lithium molybdenum oxide (Li2MoO4) [R-3], temperature: 300, mass of: Li, mass: 63.5 by Boltzmann equation in PET-MAD, on a structure that the potential relaxed and DFT didn't, with Li's mass set to 63.5 -> average lattice thermal conductivity at 300 K from the Boltzmann transport equation (machine-learned potential, mass of one element changed) 2.27 W m-1 K-1, maximum directional κ_lat at T = 300 K from the phonon BTE with an ML potential and an artificial mass for one element 2.91 W m-1 K-1, lattice thermal conductivity along the least conductive direction at 300 K (BTE, machine-learned potential, atomic mass of one element changed) 1.95 W m-1 K-1, κ_lat anisotropy (max/min) at 300 K from the phonon BTE using an ML potential, with mass substitution on one element 1.49, average κL at 300 K without isotope scattering (MLIP, BTE, one element's mass altered) 2.30 W m-1 K-1, average fractional linewidth Γ/ω at T = 300 K from the ML-potential phonon BTE with a fictitious mass for one atomic species 3.20 %
Mg4HgCd3Zn4As8 [C2/c], (10-3)-oriented surface by DFT-r2SCAN (remark: perhaps lowered by a distortion) -> surface formation energy 0.54 J/m²